DFT results

| Compound | Symmetry | Theory | Remark | net spin moment [Bohr magnetons per atom] |
|---|---|---|---|---|
| InBS3 | R32 | r2SCAN+rVV10 | - | 0.00 |
| Ra2HfO4 (radium hafnium oxide) | P2_1/c, monoclinic | HSE06 | - | 0.00 |
| lammerite (Cu3(AsO4)2) | - | PBE0 | - | 0.00 |
| Nb2SeO6 | P21 | r2SCAN+rVV10 | - | 0.00 |
| Sc6Mn3Ni7Ga2 intermetallic | C2/m, monoclinic | r2SCAN | the magnetic order is undecided | 0.00 |
| Mo3BN5 | Cm | r2SCAN | the magnetic order is undecided | 0.02 |
| NbFeB (niobium iron boride) | P-62m, hexagonal | r2SCAN | - | 0.12 |
| KBa3Sr4Ta2V6O24 | R-3m, rhombohedral | r2SCAN | - | 0.17 |